Calculated properties

Formula; Space group; Method; Remark; Electron effective mass [mₑ]
Ra2ZrO4; I4/mmm; PBEsol; doubtful; 0.54
Ca2BiF; P4/nmm; PBEsol; -; 0.82